Computed values

## orthorhombic PbTiO$_2$Se (Pmm2)
DFT-PBEsol results
formation enthalpy: -1.7 eV/atom

## monoclinic lutetium pyrosilicate (Lu$_2$Si$_2$O$_7$) (P2$_1$/m)
DFT-PBEsol results
lowest optical phonon frequency at Γ (imaginary shown as negative): 81.89 1/cm
⟨ε$_∞$⟩: 3.409
zero-frequency electronic refractive index (directional average): 1.846
expt.: Lu2Si2O7 (C2/m): refractive index = 1.74 (Ce-doped)

## Cu2SnPd (P-6m2)
PET-OMat-S (machine-learned potential) results
formation enthalpy: 0.0 eV/atom

## Li6FeB4O10 (P-1)
PBE+U results
V/N: 10 Å³ per atom